Computed values

[r²SCAN] Pt2Ge3Se5 in R-3m, at 3 GPa (remark: doubtful): density of states within about 0.2 eV of the Fermi level = 0.392 states/eV per atom